Simulation summary

CHN5O3 (Cc) by r2SCAN+rVV10 -> square root of the a-axis mean-square displacement of C at 298 K 0.132 Å, rms displacement of C along the b axis at 298 K 0.131 Å, u_rms of C along c at 298 K 0.126 Å, square root of the a-axis mean-square displacement of H at 298 K 0.167 Å, rms displacement of H along the b axis at 298 K 0.191 Å, u_rms of H along c at 298 K 0.198 Å
TlCl(110) (Pm-3m) contacted by Nb(110) (Im-3m) by r2SCAN+rVV10 with HSE06 band edges (remark: this method failed a lab check: a barrier's change between two metals on one substrate) -> n-type Schottky barrier height 0.33 eV
amorphous Sb18Si10Se72 by a learned potential (remark: the network and its density may be an artifact of the potential) -> ⟨r⟩ 2.406
triclinic Ni2Rh3Ir2 (P-1, #2) by r2SCAN with spin–orbit coupling -> MCA constant 2.47 MJ/m³, magnetic anisotropy ΔE 0.70 meV per magnetic atom, anisotropy field 23 T, magnetic hardness parameter √(K/(μ₀M_s²)) 6.51, theoretical maximum energy product 15 kJ/m³
orthorhombic Sr3Pt2Zn9 (Immm, #71) by r2SCAN meta-GGA -> main component V_zz of the EFG tensor at Pt 20.9 ×10²¹ V/m², Pt quadrupolar asymmetry parameter η_Q 0.36
hexagonal silicon pyrophosphate (P63/m, #176), positive charge carriers (holes) by r2SCAN with spin–orbit coupling -> peak relaxation-time-normalized power factor at 300 K 24 ×10¹⁰ W/(m K² s), peak relaxation-time-normalized power factor at 600 K 37 ×10¹⁰ W/(m K² s), peak relaxation-time-normalized power factor at 900 K 39 ×10¹⁰ W/(m K² s)
orthorhombic yttrium(III) selenide (Fddd, #70) by r2SCAN+rVV10 and r2SCAN -> m* (hole polaron) 1.2 m_0
monoclinic Li2NiAlO4 (P2/m, #10) by r2SCAN+U -> m_e* 4.80 m_0
monoclinic C6H5Cu2N5 (P21/c, #14), H vacancy defect, Wyckoff 4e, x = 0.15, y = 0.18, z = 0.44 by HSE06 hybrid DFT -> transition level ε(−/+) measured from the VBM 1.60 eV, transition level ε(−/+) measured down from the CBM 1.40 eV
rhombohedral SrPdPt2Ga4 (R-3m, #166) by r2SCAN meta-GGA -> absolute value of eQV_zz/h at the palladium nucleus 4.67 MHz, highest ν_NQR(Pd) 1.40 MHz, main component V_zz of the EFG tensor at Pt 3.43 ×10²¹ V/m², Pt quadrupolar asymmetry parameter η_Q 0.00
monoclinic Sr2NbN3 (C2/c, #15), Nb vacancy defect, at the defect's most favorable μ limit by r2SCAN with HSE06 band edges (remark: further charges may be stable) -> energy of formation for net charge -3 with the electron chemical potential at the VBM 11.33 eV
monoclinic Ba2AlGe (P21/m, #11) by r2SCAN meta-GGA -> main component V_zz of the EFG tensor at Al -1.15 ×10²¹ V/m², Al quadrupolar asymmetry parameter η_Q 0.69, absolute value of eQV_zz/h at the aluminum nucleus 4.06 MHz, highest ν_NQR(Al) 1.13 MHz, main component V_zz of the EFG tensor at Ge -3.19 ×10²¹ V/m², Ge quadrupolar asymmetry parameter η_Q 0.60
tetragonal Cs3PtO4 (I4/mmm, #139) by r2SCAN with spin–orbit coupling -> m_L(Pt) with spins along the c direction -0.005 μ_B, m_L(O) with spins along the c direction 0.029 μ_B, m_L(Pt) with spins along the a direction 0.162 μ_B
hexagonal TiTa3Se6 (P6322, #182) by r2SCAN meta-GGA -> mean Bader basin volume V_Bader of Ti 10.9 Å3, mean Bader basin volume V_Bader of Ta 14.7 Å3, mean Bader basin volume V_Bader of Se 25.1 Å3
orthorhombic SrLaAuTeSe2 (Cmcm, #63), Au-197 Moessbauer spectrometry by r2SCAN+rVV10 -> Au quadrupole splitting 0.83 mm/s, main component V_zz of the EFG tensor at Au 7.44 ×10²¹ V/m², Au quadrupolar asymmetry parameter η_Q 0.55
cubic Au12Ge (Im-3, #204), Au-197 Moessbauer spectrometry by r2SCAN meta-GGA -> Au quadrupole splitting 0.64 mm/s, main component V_zz of the EFG tensor at Au 5.99 ×10²¹ V/m², Au quadrupolar asymmetry parameter η_Q 0.18
orthorhombic MoFe14Ge (Cmmm, #65) by r2SCAN with spin–orbit coupling -> m_L(Mo) with spins along the c direction 0.022 μ_B, Mo orbital moment for magnetization along the b axis 0.007 μ_B
orthorhombic Sr2LaWN4 (Pmn21, #31) by r2SCAN meta-GGA -> 2p orbital population per N atom (occupied states) 4.2, occupied N 2p band center relative to the valence band maximum -4.00 eV
Ta2O3(TeO3)2 (P21/c), Tb on Te's site, site 4e at 0.46 0.06 0.83, in the growth that favours it most by r2SCAN with HSE06 band edges -> energy of formation for net charge +2 with the electron chemical potential at the VBM -0.52 eV
tetragonal MnFeGa (I4mm, #107) by r2SCAN with spin–orbit coupling -> MCA constant 0.29 MJ/m³, magnetic anisotropy ΔE 0.037 meV per magnetic atom, anisotropy field 0.43 T, magnetic hardness parameter √(K/(μ₀M_s²)) 0.35, theoretical maximum energy product 444 kJ/m³
orthorhombic barium germanate (P212121, #19), Al dopant on a Ge site, at the defect's most favorable μ limit by r2SCAN with HSE06 band edges -> midgap formation energy 0.98 eV
monoclinic Ba8PtAu2In (P2/m, #10) by r2SCAN meta-GGA -> main component V_zz of the EFG tensor at Pt -10.3 ×10²¹ V/m², Pt quadrupolar asymmetry parameter η_Q 0.18, main component V_zz of the EFG tensor at Au 3.15 ×10²¹ V/m², Au quadrupolar asymmetry parameter η_Q 0.53, absolute value of eQV_zz/h at the gold nucleus 41.6 MHz, highest ν_NQR(Au) 21.8 MHz
α-cristobalite-type SiO2(111)/CuPd(110) interface by r2SCAN+rVV10 (remark: this method failed a lab check: a work of adhesion's change between two substrates) -> work of interfacial separation per unit area 0.32 J m-2, adhesion energy W_ad (capped at twice the metal's surface energy) 0.32 J m-2, wetting angle θ 147 °
tetragonal Sr5Au2Zn (I4/mcm, #140) by r2SCAN meta-GGA -> highest ν_NQR(Zn) 0.357 MHz
orthorhombic Sr5As4 (Cmce, #64) by r2SCAN with spin–orbit coupling (remark: The undoped crystal's own electrons and holes change the coefficient by 10 μV/K or more up to 10¹⁸ per cm³ at 600 K and up to 10¹⁹ at 900 K, and the second set's often at heavier doping and lower temperature too. Those values hang on the gap, and on giving electrons and holes the same relaxation time. r2SCAN usually makes a gap too narrow. HSE06 gives these bands a gap of 1.03 eV) -> equilibrium electron-hole pair density of the undoped crystal at 300 K 1.7e+14 per cm³
I-42d MgSiAs2(001) on P-4m2 InGaP2(001) [zincblende (100)], fit 3 by r2SCAN+rVV10 with HSE06 band edges (remark: not checked against measurements) -> valence band offset ΔE_v (positive if lower in the substrate) 0.06 eV, conduction band offset ΔE_c (positive if lower in the substrate) 0.03 eV
BaHCl(001) (P4/nmm) contacted by NbAs(001) (I41md) by r2SCAN+rVV10 with HSE06 band edges (remark: this method failed a lab check: a barrier's change between two metals on one substrate) -> n-type Schottky barrier height 2.52 eV, p-type Schottky barrier height 1.91 eV
orthorhombic Sr3In4Pb (Cmcm, #63) by HSE06 with spin–orbit coupling -> S_b (undoped, 600 K) 2 μV K⁻¹, S_b (undoped, 900 K) -1 μV K⁻¹
monolayer PbI2/Cu(111) interface by r2SCAN+rVV10 with HSE06 band edges (remark: this method failed a lab check: a barrier's change between two contacts, against spectra) -> n-type Schottky barrier height -0.239 eV
amorphous Sc2O3, Cu interstitial by HSE06 hybrid DFT (remark: this method missed its lab check; a learned potential made the glass) -> σ of the vertical level E − E_V over sites, q = +3 → +2 0.23 eV
trigonal BaCaTc2O8 (P-3m1, #164) by r2SCAN shifted to the HSE06 gap -> coefficient of direct absorption for 589 nm light 4.6 per μm
MnCo6As4 (P-6m2) by r2SCAN with spin–orbit coupling -> MCA constant 0.016 MJ/m³, magnetic anisotropy ΔE 0.0020 meV per magnetic atom